Computed values

compound, symmetry, system, method, result
Sc₃Al, Pm-3m, "(111)-oriented surface, 10.1 Å film", LDA, vacuum work function 3.91 eV
SnGe4STe4, R3m, -, PBEsol, mean atomic volume 25.8 Å³/atom